| Crystal | Symmetry | System | Theory | Remark | Result |
|---|---|---|---|---|---|
| InClBr₂ | C2, no. 5 | neutral Br-on-Cl antisite defect (Br(Cl)), 32-atom cell, μi = μi(pure element) | rVV10 | - | E_f 0.26 eV |
| L10 CoPt | - | Ag-for-Co substitution (Ag(Co)), 1/16 substitution | HISS | - | D(E) averaged from about 0.4 eV below to about 0.4 eV above EF 0.302 states/eV per atom; DOS spin polarization near EF -33.45 %; M_tot per cell 38.84 Bohr magnetons; max. atomic spin moment ms 2.508 Bohr magnetons |
| Ti₂GaC MAX phase | - | - | optB88-vdW | - | D(E) averaged from about 0.4 eV below to about 0.4 eV above EF 0.403 states/eV per atom |
| RbEuS₂O₈ | C2/c, no. 15 | N-for-O substitution (N(O)) (site 2 of 4), 1/32 substitution | MACE-MPA-0 (machine-learned potential) | - | ΔE_sub 4.71 eV |
| La-Co compound LaCo₂ | P6/mmm, no. 191 | (112̄0) surface, 9.7 Å thick layer | AM05 | doubtful: it includes the strain energy of another functional's geometry | γ_surf 1.85 J/m^2 |
| ordered Sn₀.₂Si₀.₈ | C2/c, no. 15 | As-for-Si substitution (As(Si)) (site 2 of 4), 1/24 substitution | optB88-vdW | doubtful: it includes the strain energy of another functional's geometry | ΔE_sub 0.23 eV |
| CaCu2O3 | Pmmn | Pd substituting for Cu, 1 in 16 | WC | doubtful: it includes the strain energy of another functional's geometry | ΔE_sub 0.43 eV |
| BaSiN₂ | I4̄2d, no. 122 | - | r²SCAN | - | optical absorption threshold at 10 per micron 3.190 eV; 589 nm reflectivity 18.38 %; index of refraction at 589 nm 2.501; optical constant k at λ = 589 nm 0.000; index of refraction at 193 nm 2.594; optical constant k at λ = 193 nm 1.306 |
| PtSi | - | (110) film, about 8 Å thick | HSE | - | D(E) averaged from about 0.2 eV below to about 0.2 eV above EF 0.223 states/eV per atom |
| ordered Ta₀.₅Nb₀.₅Ru₂Co | P4/mmm, no. 123 | neutral Ta-on-Nb antisite defect (Ta(Nb)), 32-atom cell, μi = μi(pure element) | r²SCAN | - | E_f -0.22 eV |
| MnCu₄S₅ (manganese copper sulfide) | I4̄, no. 82 | (1 0 0) surface, 12.1 Å thick layer | HSE | - | net spin moment 0.10 μB/atom |
| Y-Ni-Cu compound YNi₂Cu | R3̄m, no. 166 | (112̄0) surface, 4.0 Å thick layer | GGA-PBEsol | - | D(E) averaged from about 0.2 eV below to about 0.2 eV above EF 0.753 states/eV per atom |
| Mo-Ir-Cu-Al compound MoIr₄Cu₃Al₄ | C2, no. 5 | - | HSE | - | D(E) averaged from about 0.4 eV below to about 0.4 eV above EF 0.348 states/eV per atom |
| Ta5MoN6 | P31m | C substituting for N (next to 5 Ta), 1 in 18 | HISS | - | D(E) averaged from about 0.4 eV below to about 0.4 eV above EF 0.138 states/eV per atom |
| Cd₂ZnTe₃ (cadmium zinc telluride) | Cc, no. 9 | (0 1 0) surface, 20.2 Å thick layer | r2SCAN+D3(BJ)-ATM | - | IP 5.49 eV |
| HfTaC₂ (hafnium tantalum carbide) | P4/nmm, no. 129 | - | HSE | - | D(E) averaged from about 0.2 eV below to about 0.2 eV above EF 0.217 states/eV per atom |